{"compound": "reaction N2H4* → NH2NH* + H* on Ru(0001) precovered with 0.6 cymene per nm²", "system": "1.59 nm² cell, cymene: p-cymene", "method": "optB88-vdW//rev-vdW-DF2", "remark": "the same calculation in rev-vdW-DF2 missed its lab check on clean surfaces' barriers", "activation barrier relative to the adsorbed reactant [eV]": 0.86, "reverse activation barrier from the separately adsorbed products [eV]": 1.59}
{"compound": "gas-phase ion-pair formation e⁻ + Ir(iPr-amd)(CO)2 → Ir(iPr-amd)(CO)⁻ + CO⁺ + e⁻", "system": "iPr-amd: N,N'-diisopropylacetamidinato", "method": "ωB97M-V//ωB97X-D3(BJ)", "remark": "not checked against measurements", "0 K thermochemical limit for the reaction [eV]": 15.75}
{"compound": "IGZO", "space_group": "P2/m", "system": "point defect Fᵢ, with its cations ordered, net spin 3 μB at charge +2 and 2 μB at charge +1, in a metastable form at charge +1", "method": "hybrid DFT (HSE06)", "remark": "the same atoms are lower as another defect; the carrier changes its orbital on the way; from an extrapolated curve; such barriers missed their lab check, and real ones can be far lower", "Eb,n (classical, CC diagram, q = +2 before capture) [eV]": 0.42, "Marcus activation energy for electron capture by the defect in charge state +2 [eV]": 0.83, "Marcus activation energy for hole capture by the defect in charge state +1 [eV]": 0.22}
{"compound": "wurtzite zinc oxide", "system": "F_O-N_O, charge +1, spin 1/2, about Cs symmetry, nucleus: Zn with 1 N at 1.94 Å and 3 O at 1.98 to 1.99 Å, 1.94 Å from the atom with the most spin", "method": "DD-PBE0 on HSE06 geometries", "remark": "the isotropic part lacks core polarization", "⁶⁷Zn Fermi contact parameter a [MHz]": -23.9, "b(⁶⁷Zn) (hyperfine convention A∥ = a + 2b) [MHz]": -2.40}
{"compound": "a single Co adatom on bare TiN(100)", "system": "unreacted with the surface", "method": "RPBE", "remark": "the same calculation in r2SCAN+rVV10 missed its lab check", "single-atom adsorption strength relative to the gas-phase atom (higher = more strongly bound) [eV]": 1.86}
{"compound": "HfZrO4", "space_group": "Pc", "system": "interstitial H next to interstitial H, polar orthorhombic phase, Hf and Zr in alternate (001) planes, charge -2", "method": "DFT (r2SCAN)", "Bader atomic charge at a single O site (distance to defect centre: 4.2 Å) [e]": -1.33, "Bader atomic charge at a single O site (distance to defect centre: 4.3 Å) [e]": -1.31, "Bader atomic charge at a single O site (distance to defect centre: 4.4 Å) [e]": -1.34}
{"compound": "Ir_Ru in a-Ru₅₀Ta₅₀", "system": "mean over sites", "method": "PBEsol on r2SCAN geometries", "remark": "not checked against measurements; a learned potential made the glass; only 2 sites gave a value", "energy of substitution with Ir and Ru chemical potentials taken from the bulk elements [eV]": -0.63}
{"compound": "the reaction Sc(MeCp)3* → Sc(cyclo[C(CH2)CHCHCHCH])(MeCp)2* + H* on Al/Sc-terminated Al3Sc(111)", "method": "harmonic transition-state theory on optB88-vdW//rev-vdW-DF2", "remark": "the same calculation in rev-vdW-DF2 missed its lab check on barriers; a bond is so stretched that an adsorbate may be little more than its pieces", "log10 of the backward rate constant in site⁻¹ s⁻¹ at 300 °C and unit coverages": 1.4}
{"compound": "the reaction Al(CH3)3* + MoO2Br2* → Al(CH3)3Br* + MoO2Br* on Mo(111)", "method": "optB88-vdW//rev-vdW-DF2", "remark": "the same calculation in rev-vdW-DF2 missed its lab check; close to its periodic image, so may depend on the cell's size; a much lower path may exist; only an estimate, as no saddle converged; further bonds break past the saddle", "activation energy Ea (reference: reactants adsorbed separately) [eV]": 2.48}
{"compound": "electron-induced fragmentation of a free Sb(CF₃) molecule into a singly charged antimony cation, neutral CF₃ and 2 outgoing electrons", "method": "B2GP-PLYP-D3(BJ)//ωB97X-D3(BJ)", "remark": "not checked against measurements; an atom's spin-orbit lowering may be too small", "0 K thermochemical limit for the reaction [eV]": 10.59}
{"compound": "an O vacancy in amorphous In-Ga oxide (In:Ga = 2:1)", "system": "180-atom sample no. 2", "method": "DD-PBE0", "remark": "a learned potential made the glass; not checked against measurements; the highest saddle's energy is only estimated", "long-range Em from the lowest-energy site in the +2 charge state [eV]": 1.30}
{"compound": "B_Ta in a-Ta₅₀Si₂₀N₃₀", "system": "mean over sites", "method": "DFT (r2SCAN)", "remark": "not checked against measurements; a learned potential made the glass", "energy of substitution with B and Ta chemical potentials taken from the bulk elements [eV]": 1.93}